{"formula": "ScTaCo2Bi2", "sg": "Pmn21", "xc": "r²SCAN", "average Sc Bader charge [e]": 1.48, "average Ta Bader charge [e]": 1.16, "average Co Bader charge [e]": -0.86, "average Bi Bader charge [e]": -0.46}